Relaxed structures from a DFT study of Zn on Ta's site at the ⟨100⟩ edge dislocation in Ta (Im-3m)

They can include metastable forms and reference structures, such as a clean host or a free molecule. Learned potentials proposed many of the starting structures, and made any amorphous part.

The defect in the dipole's cell (Ta407Zn), relaxed in PBEsol with the first 198 atoms held:
408
Lattice="28.0768 0 0 0.112 27.8346 2.3206 0 0 9.2825" pbc="T T T"
Ta 1.74 1.215 2.318
Ta 12.309 1.242 2.318
Ta 5.327 1.472 2.318
Ta 8.729 1.502 2.318
Ta 17.715 3.101 2.318
Ta 21.093 3.052 2.319
Ta 24.468 3.122 2.318
Ta 14.313 3.249 2.318
Ta 27.883 3.274 2.318
Ta 3.347 3.497 2.319
Ta 10.697 3.538 2.317
Ta 7.019 3.828 2.317
Ta 16.106 5.436 2.319
Ta 19.435 5.353 2.319
Ta 22.764 5.365 2.319
Ta 26.097 5.458 2.318
Ta 1.37 5.593 2.318
Ta 12.763 5.572 2.317
Ta 4.778 5.749 2.321
Ta 9.258 5.774 2.313
Ta 17.836 7.697 2.318
Ta 21.106 7.659 2.319
Ta 24.381 7.711 2.319
Ta 14.589 7.81 2.318
Ta 27.636 7.831 2.318
Ta 2.739 8.019 2.319
Ta 11.427 8.005 2.315
Ta 5.71 8.284 2.317
Ta 8.484 8.375 2.315
Ta 0.963 10.323 2.319
Ta 13.211 10.316 2.317
Ta 4.005 10.595 2.318
Ta 10.188 10.617 2.316
Ta 7.082 10.804 2.316
Ta 5.515 13.109 2.318
Ta 8.672 13.114 2.316
Ta 3.933 15.4 2.317
Ta 10.266 15.406 2.318
Ta 7.101 15.495 2.317
Ta 5.497 17.825 2.317
Ta 8.721 17.83 2.318
Ta 7.118 20.176 2.318
Ta 5.461 22.47 2.318
Ta 8.789 22.482 2.318
Ta 3.756 24.713 2.319
Ta 10.51 24.734 2.319
Ta 7.131 24.783 2.318
Ta 1.984 26.882 2.318
Ta 12.273 26.921 2.318
Ta 5.442 27.041 2.318
Ta 8.841 27.06 2.318
Ta 14.161 1.058 4.639
Ta 28.016 1.079 4.639
Ta 3.553 1.359 4.638
Ta 10.469 1.425 4.638
Ta 7.043 1.525 4.638
Ta 19.401 3.06 4.639
Ta 22.783 3.075 4.639
Ta 16.023 3.164 4.639
Ta 26.164 3.188 4.639
Ta 1.551 3.376 4.639
Ta 12.562 3.352 4.638
Ta 5.207 3.688 4.639
Ta 8.789 3.801 4.638
Ta 21.1 5.344 4.639
Ta 17.769 5.387 4.64
Ta 24.431 5.407 4.639
Ta 14.436 5.5 4.639
Ta 27.765 5.52 4.638
Ta 11.097 5.629 4.637
Ta 3.053 5.663 4.64
Ta 6.778 5.936 4.645
Ta 16.206 7.748 4.639
Ta 19.47 7.666 4.639
Ta 22.744 7.674 4.64
Ta 26.014 7.767 4.639
Ta 1.161 7.909 4.639
Ta 12.992 7.902 4.637
Ta 4.266 8.111 4.638
Ta 9.918 8.076 4.635
Ta 7.119 8.6 4.637
Ta 2.487 10.444 4.639
Ta 11.692 10.442 4.636
Ta 5.509 10.768 4.638
Ta 8.679 10.779 4.637
Ta 3.943 13.016 4.638
Ta 10.246 13.026 4.637
Ta 7.096 13.143 4.637
Ta 5.514 15.464 4.637
Ta 8.687 15.472 4.638
Ta 7.109 17.841 4.638
Ta 5.48 20.161 4.638
Ta 8.754 20.169 4.639
Ta 7.124 22.491 4.639
Ta 5.441 24.76 4.639
Ta 8.823 24.775 4.639
Ta 3.726 26.98 4.638
Ta 10.546 27.007 4.639
Ta 7.143 27.07 4.639
Ta 1.74 1.215 6.959
Ta 12.309 1.242 6.959
Ta 5.327 1.472 6.959
Ta 8.729 1.501 6.959
Ta 17.715 3.101 6.96
Ta 21.093 3.052 6.96
Ta 24.468 3.122 6.959
Ta 14.313 3.249 6.96
Ta 27.883 3.274 6.959
Ta 3.347 3.497 6.96
Ta 10.697 3.538 6.958
Ta 7.019 3.828 6.959
Ta 16.106 5.436 6.96
Ta 19.435 5.353 6.96
Ta 22.764 5.365 6.96
Ta 26.097 5.458 6.959
Ta 1.37 5.593 6.959
Ta 12.763 5.572 6.958
Ta 4.778 5.749 6.962
Ta 9.258 5.774 6.954
Ta 17.836 7.697 6.96
Ta 21.106 7.659 6.961
Ta 24.381 7.711 6.96
Ta 14.589 7.81 6.959
Ta 27.636 7.831 6.959
Ta 2.739 8.019 6.96
Ta 11.427 8.005 6.956
Ta 5.71 8.284 6.958
Ta 8.484 8.375 6.956
Ta 0.963 10.323 6.96
Ta 13.211 10.316 6.958
Ta 4.005 10.595 6.959
Ta 10.188 10.617 6.957
Ta 7.082 10.804 6.958
Ta 5.515 13.109 6.959
Ta 8.672 13.114 6.957
Ta 3.933 15.4 6.958
Ta 10.266 15.406 6.959
Ta 7.101 15.495 6.958
Ta 5.497 17.825 6.958
Ta 8.721 17.83 6.959
Ta 7.118 20.176 6.959
Ta 5.461 22.47 6.96
Ta 8.789 22.482 6.959
Ta 3.756 24.713 6.96
Ta 10.51 24.734 6.96
Ta 7.131 24.783 6.959
Ta 1.984 26.882 6.959
Ta 12.273 26.921 6.959
Ta 5.442 27.041 6.959
Ta 8.841 27.06 6.96
Ta 14.162 1.058 9.28
Ta 28.016 1.079 9.28
Ta 3.553 1.359 9.279
Ta 10.469 1.425 9.279
Ta 7.043 1.525 9.279
Ta 19.401 3.06 9.28
Ta 22.783 3.075 9.28
Ta 16.023 3.164 9.28
Ta 26.164 3.188 9.28
Ta 1.551 3.376 9.28
Ta 12.562 3.352 9.279
Ta 5.206 3.688 9.28
Ta 8.789 3.801 9.279
Ta 21.1 5.343 9.28
Ta 17.769 5.387 9.281
Ta 24.431 5.407 9.279
Ta 14.436 5.5 9.28
Ta 27.765 5.52 9.279
Ta 11.097 5.629 9.277
Ta 3.053 5.663 9.281
Ta 6.778 5.936 9.285
Ta 16.206 7.748 9.28
Ta 19.47 7.666 9.28
Ta 22.744 7.674 9.281
Ta 26.014 7.767 9.28
Ta 1.161 7.909 9.28
Ta 12.992 7.902 9.277
Ta 4.266 8.111 9.279
Ta 9.918 8.076 9.276
Ta 7.119 8.6 9.277
Ta 2.487 10.444 9.28
Ta 11.692 10.442 9.277
Ta 5.509 10.768 9.279
Ta 8.679 10.779 9.277
Ta 3.943 13.016 9.279
Ta 10.246 13.026 9.278
Ta 7.096 13.143 9.278
Ta 5.514 15.464 9.278
Ta 8.687 15.472 9.279
Ta 7.109 17.841 9.278
Ta 5.48 20.161 9.279
Ta 8.754 20.169 9.28
Ta 7.125 22.491 9.279
Ta 5.441 24.76 9.28
Ta 8.823 24.775 9.28
Ta 3.726 26.98 9.279
Ta 10.546 27.007 9.279
Ta 7.143 27.07 9.279
Ta 19.384 0.779 2.319
Ta 22.785 0.794 2.319
Ta 15.947 0.915 2.319
Ta 26.24 0.952 2.319
Ta 19.505 10.005 2.318
Ta 22.728 10.011 2.319
Ta 16.316 10.116 2.317
Ta 25.922 10.128 2.32
Ta 21.125 12.344 2.321
Ta 17.96 12.427 2.322
Ta 24.292 12.439 2.323
Ta 14.851 12.637 2.319
Ta 27.404 12.647 2.32
Ta 2.404 12.885 2.319
Ta 11.786 12.892 2.318
Ta 19.553 14.729 2.311
Ta 22.709 14.741 2.312
Ta 16.44 14.939 2.32
Ta 25.816 14.959 2.323
Ta 0.813 15.202 2.321
Ta 13.375 15.202 2.319
Ta 21.144 17.043 2.309
Ta 18.055 17.215 2.313
Ta 24.187 17.26 2.313
Ta 15.023 17.518 2.316
Ta 27.239 17.52 2.316
Ta 2.295 17.709 2.318
Ta 11.911 17.721 2.319
Ta 19.758 19.451 2.256
Ta 22.455 19.591 2.287
Ta 16.825 19.824 2.306
Ta 25.443 19.823 2.307
Ta 0.574 20.003 2.318
Ta 13.65 20.025 2.317
Ta 3.84 20.123 2.319
Ta 10.392 20.139 2.319
Ta 23.41 22.081 2.282
Ta 26.84 22.234 2.315
Ta 15.483 22.255 2.309
Ta 2.122 22.374 2.32
Ta 12.127 22.398 2.317
Ta 21.198 24.016 2.303
Ta 17.547 24.279 2.315
Ta 24.866 24.33 2.303
Ta 0.335 24.557 2.319
Ta 13.927 24.581 2.315
Ta 19.492 26.338 2.322
Ta 22.896 26.36 2.314
Ta 15.922 26.585 2.317
Ta 26.482 26.615 2.314
Ta 19.024 22.029 2.383
Ta 17.675 0.83 4.64
Ta 21.084 0.768 4.641
Ta 24.499 0.854 4.643
Ta 17.904 10.048 4.639
Ta 21.116 9.997 4.641
Ta 24.33 10.061 4.641
Ta 14.75 10.208 4.638
Ta 27.495 10.22 4.64
Ta 19.538 12.366 4.64
Ta 22.712 12.377 4.641
Ta 16.397 12.52 4.639
Ta 25.855 12.534 4.64
Ta 0.865 12.767 4.639
Ta 13.317 12.762 4.638
Ta 21.13 14.696 4.64
Ta 17.991 14.812 4.641
Ta 24.268 14.835 4.639
Ta 14.915 15.078 4.639
Ta 27.347 15.083 4.64
Ta 2.363 15.314 4.638
Ta 11.831 15.319 4.639
Ta 19.559 17.074 4.64
Ta 22.689 17.101 4.64
Ta 16.548 17.384 4.641
Ta 25.707 17.398 4.639
Ta 0.709 17.625 4.639
Ta 13.488 17.631 4.639
Ta 3.889 17.781 4.637
Ta 10.326 17.792 4.639
Ta 21.063 19.313 4.642
Ta 18.295 19.729 4.642
Ta 23.926 19.731 4.639
Ta 15.25 19.929 4.641
Ta 27.032 19.93 4.639
Ta 2.196 20.067 4.639
Ta 12.031 20.088 4.639
Ta 21.511 21.945 4.629
Ta 17.133 22.197 4.641
Ta 25.147 22.171 4.638
Ta 0.445 22.31 4.639
Ta 13.801 22.331 4.639
Ta 3.787 22.425 4.639
Ta 10.462 22.447 4.638
Ta 19.438 24.058 4.639
Ta 23.043 24.166 4.639
Ta 15.68 24.475 4.639
Ta 26.652 24.45 4.639
Ta 2.055 24.644 4.639
Ta 12.208 24.667 4.639
Ta 21.186 26.322 4.64
Ta 17.748 26.417 4.639
Ta 24.677 26.479 4.64
Ta 0.201 26.75 4.639
Ta 14.068 26.77 4.638
Ta 19.028 22.026 6.901
Ta 19.382 0.778 6.96
Ta 22.787 0.793 6.96
Ta 15.946 0.914 6.96
Ta 26.237 0.95 6.96
Ta 19.504 10.005 6.962
Ta 22.728 10.011 6.962
Ta 16.316 10.115 6.959
Ta 25.922 10.128 6.96
Ta 21.125 12.343 6.96
Ta 17.959 12.427 6.958
Ta 24.292 12.439 6.958
Ta 14.851 12.638 6.957
Ta 27.403 12.647 6.958
Ta 2.404 12.885 6.958
Ta 11.786 12.892 6.957
Ta 19.553 14.728 6.97
Ta 22.71 14.741 6.968
Ta 16.439 14.939 6.96
Ta 25.816 14.959 6.957
Ta 0.814 15.202 6.959
Ta 13.376 15.202 6.958
Ta 21.144 17.041 6.972
Ta 18.054 17.213 6.969
Ta 24.189 17.261 6.965
Ta 15.024 17.519 6.964
Ta 27.239 17.52 6.962
Ta 2.295 17.71 6.957
Ta 11.912 17.721 6.96
Ta 19.756 19.448 7.032
Ta 22.453 19.59 6.995
Ta 16.826 19.823 6.978
Ta 25.443 19.824 6.969
Ta 0.574 20.003 6.96
Ta 13.65 20.025 6.963
Ta 3.84 20.122 6.958
Ta 10.392 20.14 6.959
Ta 23.407 22.081 6.989
Ta 26.841 22.235 6.962
Ta 15.483 22.255 6.971
Ta 2.122 22.374 6.959
Ta 12.127 22.398 6.96
Ta 21.198 24.016 6.975
Ta 17.549 24.278 6.964
Ta 24.866 24.329 6.974
Ta 0.335 24.557 6.959
Ta 13.927 24.581 6.962
Ta 19.492 26.338 6.957
Ta 22.896 26.36 6.966
Ta 15.922 26.585 6.962
Ta 26.481 26.615 6.965
Ta 17.675 0.83 9.28
Ta 21.084 0.768 9.279
Ta 24.499 0.854 9.279
Ta 17.901 10.044 9.28
Ta 21.117 9.994 9.282
Ta 24.333 10.056 9.282
Ta 14.749 10.207 9.28
Ta 27.495 10.218 9.281
Ta 19.539 12.361 9.281
Ta 22.712 12.37 9.282
Ta 16.393 12.516 9.28
Ta 25.861 12.528 9.281
Ta 0.869 12.763 9.28
Ta 13.312 12.758 9.279
Ta 21.132 14.683 9.282
Ta 17.97 14.79 9.281
Ta 24.293 14.804 9.281
Ta 14.906 15.076 9.28
Ta 27.355 15.084 9.281
Ta 2.362 15.313 9.28
Ta 11.829 15.318 9.28
Ta 19.547 17.037 9.282
Ta 22.726 17.05 9.28
Ta 16.543 17.383 9.282
Ta 25.709 17.403 9.28
Ta 0.718 17.624 9.279
Ta 13.478 17.629 9.281
Ta 3.891 17.78 9.278
Ta 10.323 17.791 9.28
Zn 21.138 19.147 9.285
Ta 18.363 19.7 9.284
Ta 23.89 19.707 9.28
Ta 15.242 19.932 9.282
Ta 27.053 19.925 9.28
Ta 2.206 20.067 9.28
Ta 12.024 20.089 9.28
Ta 21.222 21.799 9.271
Ta 25.166 22.148 9.278
Ta 17.203 22.165 9.281
Ta 0.455 22.31 9.28
Ta 13.804 22.334 9.28
Ta 3.791 22.426 9.28
Ta 10.459 22.449 9.279
Ta 19.431 24.039 9.28
Ta 22.952 24.092 9.28
Ta 15.704 24.455 9.28
Ta 26.676 24.453 9.281
Ta 2.06 24.645 9.28
Ta 12.208 24.669 9.28
Ta 21.183 26.307 9.281
Ta 17.752 26.415 9.281
Ta 24.658 26.453 9.281
Ta 0.209 26.754 9.28
Ta 14.072 26.767 9.28

The defect in the dipole's cell (Ta407Zn), relaxed in PBEsol with the first 198 atoms held:
408
Lattice="28.0768 0 0 0.112 27.8346 2.3206 0 0 9.2825" pbc="T T T"
Ta 26.24 0.953 2.319
Ta 1.74 1.215 2.318
Ta 12.309 1.242 2.318
Ta 5.327 1.472 2.318
Ta 8.729 1.502 2.318
Ta 17.715 3.101 2.318
Ta 21.093 3.052 2.319
Ta 24.468 3.122 2.318
Ta 14.313 3.249 2.318
Ta 27.883 3.274 2.318
Ta 3.347 3.497 2.319
Ta 10.697 3.538 2.317
Ta 7.019 3.828 2.317
Ta 16.106 5.436 2.319
Ta 19.435 5.353 2.319
Ta 22.764 5.365 2.319
Ta 26.097 5.458 2.318
Ta 1.37 5.593 2.318
Ta 12.763 5.572 2.317
Ta 4.778 5.749 2.321
Ta 9.258 5.774 2.313
Ta 17.836 7.697 2.318
Ta 21.106 7.659 2.319
Ta 24.381 7.711 2.319
Ta 14.589 7.81 2.318
Ta 27.636 7.831 2.318
Ta 2.739 8.019 2.319
Ta 11.427 8.005 2.315
Ta 5.71 8.284 2.317
Ta 8.484 8.375 2.315
Ta 0.963 10.323 2.319
Ta 4.005 10.595 2.318
Ta 10.188 10.617 2.316
Ta 7.082 10.804 2.316
Ta 2.404 12.882 2.318
Ta 5.515 13.109 2.318
Ta 8.672 13.114 2.316
Ta 3.933 15.4 2.317
Ta 7.101 15.495 2.317
Ta 5.497 17.825 2.317
Ta 3.844 20.124 2.318
Ta 7.118 20.176 2.318
Ta 5.461 22.47 2.318
Ta 3.756 24.713 2.319
Ta 7.131 24.783 2.318
Ta 1.984 26.882 2.318
Ta 5.442 27.041 2.318
Ta 8.841 27.06 2.318
Ta 28.016 1.079 4.639
Ta 3.553 1.359 4.638
Ta 10.469 1.425 4.638
Ta 7.043 1.525 4.638
Ta 19.401 3.06 4.639
Ta 22.783 3.075 4.639
Ta 16.023 3.164 4.639
Ta 26.164 3.188 4.639
Ta 1.551 3.376 4.639
Ta 12.562 3.352 4.638
Ta 5.207 3.688 4.639
Ta 8.789 3.801 4.638
Ta 21.1 5.344 4.639
Ta 17.769 5.387 4.64
Ta 24.431 5.407 4.639
Ta 14.436 5.5 4.639
Ta 27.765 5.52 4.638
Ta 11.097 5.629 4.637
Ta 3.053 5.663 4.64
Ta 6.778 5.936 4.645
Ta 16.206 7.748 4.639
Ta 19.47 7.666 4.639
Ta 22.744 7.674 4.64
Ta 26.014 7.767 4.639
Ta 1.161 7.909 4.639
Ta 12.992 7.902 4.637
Ta 4.266 8.111 4.638
Ta 9.918 8.076 4.635
Ta 7.119 8.6 4.637
Ta 27.495 10.216 4.64
Ta 2.487 10.444 4.639
Ta 11.692 10.442 4.636
Ta 5.509 10.768 4.638
Ta 8.679 10.779 4.637
Ta 3.943 13.016 4.638
Ta 7.096 13.143 4.637
Ta 2.367 15.309 4.639
Ta 5.514 15.464 4.637
Ta 8.687 15.472 4.638
Ta 3.894 17.779 4.637
Ta 7.109 17.841 4.638
Ta 5.48 20.161 4.638
Ta 3.793 22.427 4.64
Ta 7.124 22.491 4.639
Ta 2.06 24.647 4.64
Ta 5.441 24.76 4.639
Ta 8.823 24.775 4.639
Ta 0.208 26.756 4.639
Ta 3.726 26.98 4.638
Ta 10.546 27.007 4.639
Ta 7.143 27.07 4.639
Ta 26.24 0.953 6.96
Ta 1.74 1.215 6.959
Ta 12.309 1.242 6.959
Ta 5.327 1.472 6.959
Ta 8.729 1.501 6.959
Ta 17.715 3.101 6.96
Ta 21.093 3.052 6.96
Ta 24.468 3.122 6.959
Ta 14.313 3.249 6.96
Ta 27.883 3.274 6.959
Ta 3.347 3.497 6.96
Ta 10.697 3.538 6.958
Ta 7.019 3.828 6.959
Ta 16.106 5.436 6.96
Ta 19.435 5.353 6.96
Ta 22.764 5.365 6.96
Ta 26.097 5.458 6.959
Ta 1.37 5.593 6.959
Ta 12.763 5.572 6.958
Ta 4.778 5.749 6.962
Ta 9.258 5.774 6.954
Ta 17.836 7.697 6.96
Ta 21.106 7.659 6.961
Ta 24.381 7.711 6.96
Ta 14.589 7.81 6.959
Ta 27.636 7.831 6.959
Ta 2.739 8.019 6.96
Ta 11.427 8.005 6.956
Ta 5.71 8.284 6.958
Ta 8.484 8.375 6.956
Ta 0.963 10.323 6.96
Ta 4.005 10.595 6.959
Ta 10.188 10.617 6.957
Ta 7.082 10.804 6.958
Ta 2.404 12.882 6.959
Ta 5.515 13.109 6.959
Ta 8.672 13.114 6.957
Ta 3.933 15.4 6.958
Ta 7.101 15.495 6.958
Ta 5.497 17.825 6.958
Ta 3.844 20.124 6.959
Ta 7.118 20.176 6.959
Ta 5.461 22.47 6.96
Ta 3.756 24.713 6.96
Ta 7.131 24.783 6.959
Ta 1.984 26.882 6.959
Ta 5.442 27.041 6.959
Ta 8.841 27.06 6.96
Ta 28.016 1.079 9.28
Ta 3.553 1.359 9.279
Ta 10.469 1.425 9.279
Ta 7.043 1.525 9.279
Ta 19.401 3.06 9.28
Ta 22.783 3.075 9.28
Ta 16.023 3.164 9.28
Ta 26.164 3.188 9.28
Ta 1.551 3.376 9.28
Ta 12.562 3.352 9.279
Ta 5.206 3.688 9.28
Ta 8.789 3.801 9.279
Ta 21.1 5.343 9.28
Ta 17.769 5.387 9.281
Ta 24.431 5.407 9.279
Ta 14.436 5.5 9.28
Ta 27.765 5.52 9.279
Ta 11.097 5.629 9.277
Ta 3.053 5.663 9.281
Ta 6.778 5.936 9.285
Ta 16.206 7.748 9.28
Ta 19.47 7.666 9.28
Ta 22.744 7.674 9.281
Ta 26.014 7.767 9.28
Ta 1.161 7.909 9.28
Ta 12.992 7.902 9.277
Ta 4.266 8.111 9.279
Ta 9.918 8.076 9.276
Ta 7.119 8.6 9.277
Ta 27.495 10.216 9.28
Ta 2.487 10.444 9.28
Ta 11.692 10.442 9.277
Ta 5.509 10.768 9.279
Ta 8.679 10.779 9.277
Ta 3.943 13.016 9.279
Ta 7.096 13.143 9.278
Ta 2.367 15.309 9.279
Ta 5.514 15.464 9.278
Ta 8.687 15.472 9.279
Ta 3.894 17.779 9.278
Ta 7.109 17.841 9.278
Ta 5.48 20.161 9.279
Ta 3.793 22.427 9.28
Ta 7.125 22.491 9.279
Ta 2.06 24.647 9.28
Ta 5.441 24.76 9.28
Ta 8.823 24.775 9.28
Ta 0.208 26.756 9.28
Ta 3.726 26.98 9.279
Ta 10.546 27.007 9.279
Ta 7.143 27.07 9.279
Ta 19.38 0.775 2.317
Ta 22.782 0.796 2.318
Ta 15.952 0.909 2.315
Ta 19.506 10.004 2.319
Ta 22.731 10.013 2.32
Ta 16.315 10.111 2.317
Ta 25.923 10.13 2.32
Ta 13.209 10.313 2.317
Ta 21.126 12.343 2.32
Ta 17.96 12.415 2.319
Ta 24.293 12.445 2.32
Ta 14.843 12.625 2.318
Ta 27.403 12.648 2.319
Ta 11.781 12.891 2.317
Ta 19.549 14.699 2.319
Ta 22.715 14.731 2.319
Ta 16.411 14.896 2.319
Ta 25.808 14.97 2.319
Ta 0.814 15.198 2.319
Ta 13.367 15.201 2.319
Ta 10.266 15.41 2.317
Ta 21.134 17.01 2.32
Ta 17.979 17.13 2.32
Ta 24.176 17.276 2.318
Ta 15.019 17.52 2.32
Ta 27.242 17.516 2.318
Ta 2.299 17.707 2.317
Ta 11.91 17.723 2.319
Ta 8.721 17.832 2.318
Zn 19.588 19.199 2.32
Ta 22.366 19.594 2.318
Ta 16.835 19.803 2.322
Ta 25.462 19.824 2.318
Ta 0.584 19.998 2.319
Ta 13.636 20.022 2.319
Ta 10.391 20.141 2.318
Ta 19.337 21.846 2.323
Ta 23.397 22.076 2.317
Ta 15.466 22.244 2.32
Ta 26.85 22.236 2.319
Ta 2.127 22.374 2.319
Ta 12.125 22.398 2.318
Ta 8.791 22.483 2.317
Ta 21.222 24.002 2.319
Ta 17.668 24.174 2.319
Ta 24.868 24.324 2.318
Ta 0.343 24.558 2.319
Ta 13.915 24.583 2.318
Ta 10.513 24.734 2.318
Ta 19.496 26.317 2.319
Ta 22.895 26.363 2.319
Ta 15.965 26.538 2.319
Ta 26.488 26.62 2.319
Ta 12.275 26.921 2.317
Ta 17.677 0.826 4.639
Ta 21.079 0.768 4.64
Ta 24.498 0.859 4.64
Ta 14.166 1.052 4.639
Ta 17.904 10.043 4.638
Ta 21.118 9.995 4.64
Ta 24.332 10.06 4.641
Ta 14.749 10.204 4.639
Ta 19.54 12.361 4.642
Ta 22.713 12.38 4.644
Ta 16.395 12.511 4.642
Ta 25.855 12.537 4.641
Ta 0.864 12.765 4.64
Ta 13.311 12.757 4.64
Ta 10.243 13.027 4.637
Ta 21.131 14.708 4.634
Ta 17.979 14.801 4.636
Ta 24.268 14.84 4.64
Ta 14.901 15.068 4.646
Ta 27.345 15.084 4.64
Ta 11.826 15.319 4.64
Ta 19.538 17.062 4.638
Ta 22.67 17.111 4.635
Ta 16.54 17.382 4.642
Ta 25.703 17.403 4.631
Ta 0.716 17.62 4.638
Ta 13.478 17.629 4.637
Ta 10.324 17.794 4.64
Ta 21.006 19.32 4.571
Ta 23.901 19.726 4.612
Ta 18.309 19.759 4.623
Ta 15.257 19.928 4.631
Ta 27.044 19.923 4.633
Ta 2.208 20.064 4.639
Ta 12.029 20.091 4.638
Ta 8.756 20.171 4.639
Ta 17.183 22.189 4.592
Ta 25.167 22.16 4.631
Ta 0.459 22.308 4.637
Ta 13.807 22.329 4.636
Ta 10.461 22.451 4.639
Ta 19.454 24.021 4.623
Ta 23.049 24.171 4.632
Ta 15.7 24.461 4.622
Ta 26.673 24.455 4.635
Ta 12.214 24.668 4.639
Ta 21.178 26.313 4.65
Ta 17.765 26.396 4.631
Ta 24.683 26.485 4.636
Ta 14.081 26.765 4.632
Ta 21.51 21.922 4.81
Ta 19.38 0.775 6.961
Ta 22.782 0.796 6.962
Ta 15.952 0.909 6.963
Ta 19.507 10.008 6.96
Ta 22.728 10.016 6.961
Ta 16.318 10.117 6.958
Ta 25.92 10.131 6.961
Ta 13.209 10.315 6.958
Ta 21.127 12.35 6.961
Ta 17.96 12.427 6.96
Ta 24.291 12.447 6.961
Ta 14.851 12.634 6.959
Ta 27.399 12.649 6.96
Ta 11.783 12.892 6.958
Ta 19.555 14.727 6.961
Ta 22.698 14.75 6.959
Ta 16.441 14.938 6.96
Ta 25.806 14.964 6.961
Ta 0.811 15.201 6.959
Ta 13.371 15.196 6.959
Ta 10.264 15.41 6.959
Ta 21.127 17.069 6.96
Ta 18.04 17.227 6.96
Ta 24.185 17.258 6.96
Ta 15.016 17.508 6.96
Ta 27.232 17.518 6.96
Ta 2.295 17.709 6.958
Ta 11.916 17.722 6.96
Ta 8.724 17.833 6.959
Ta 19.742 19.5 6.961
Ta 22.493 19.581 6.96
Ta 16.792 19.826 6.962
Ta 25.464 19.82 6.959
Ta 0.577 19.997 6.96
Ta 13.654 20.026 6.961
Ta 10.4 20.141 6.96
Ta 18.94 22.069 6.965
Ta 23.518 22.088 6.959
Ta 26.857 22.234 6.96
Ta 15.482 22.261 6.961
Ta 2.123 22.372 6.96
Ta 12.137 22.398 6.959
Ta 8.796 22.483 6.959
Ta 21.216 24.034 6.961
Ta 17.518 24.29 6.961
Ta 24.91 24.356 6.96
Ta 0.343 24.558 6.959
Ta 13.941 24.575 6.959
Ta 10.52 24.733 6.959
Ta 19.48 26.339 6.96
Ta 22.912 26.372 6.96
Ta 15.924 26.583 6.96
Ta 26.495 26.625 6.96
Ta 12.287 26.914 6.958
Ta 21.51 21.922 9.107
Ta 17.673 0.823 9.281
Ta 21.08 0.765 9.281
Ta 24.498 0.855 9.281
Ta 14.176 1.043 9.28
Ta 17.904 10.043 9.28
Ta 21.118 9.995 9.282
Ta 24.332 10.06 9.282
Ta 14.749 10.204 9.279
Ta 19.54 12.362 9.278
Ta 22.712 12.38 9.28
Ta 16.394 12.511 9.277
Ta 25.855 12.537 9.28
Ta 0.864 12.764 9.28
Ta 13.311 12.757 9.277
Ta 10.244 13.027 9.277
Ta 21.131 14.707 9.287
Ta 17.978 14.8 9.285
Ta 24.267 14.841 9.28
Ta 14.901 15.068 9.273
Ta 27.346 15.085 9.281
Ta 11.828 15.319 9.278
Ta 19.538 17.061 9.283
Ta 22.669 17.112 9.284
Ta 16.541 17.382 9.281
Ta 25.703 17.404 9.288
Ta 0.717 17.62 9.28
Ta 13.478 17.629 9.283
Ta 10.324 17.793 9.28
Ta 21.006 19.319 9.349
Ta 23.902 19.726 9.306
Ta 18.308 19.759 9.302
Ta 15.258 19.927 9.293
Ta 27.044 19.923 9.286
Ta 2.208 20.064 9.28
Ta 12.028 20.091 9.282
Ta 8.757 20.171 9.278
Ta 17.182 22.189 9.331
Ta 25.167 22.16 9.288
Ta 0.459 22.308 9.283
Ta 13.807 22.33 9.284
Ta 10.461 22.451 9.279
Ta 19.454 24.021 9.298
Ta 23.048 24.171 9.288
Ta 15.699 24.462 9.298
Ta 26.674 24.455 9.284
Ta 12.214 24.668 9.279
Ta 21.178 26.314 9.27
Ta 17.764 26.397 9.289
Ta 24.683 26.485 9.284
Ta 14.081 26.765 9.286
